First-principles data

RPBE//rev-vdW-DF2 gives decomposition of adsorbed CCHCCHO to adsorbed CCHO and adsorbed CHC on the Mo(321) surface (remark: not checked against measurements) an energy change of the surface reaction, each species adsorbed on its own of -0.54 eV.
r²SCAN+rVV10 predicts that the reaction PhSH → SPh* + H* (by S-H scission; PhSH = benzenethiol) on bare Ru(0001) surface (1.01 nm² supercell) (remark: not checked against measurements) has a reaction energy before product desorption, relative to the separated reactants, with the surface annealed of -5.01 eV.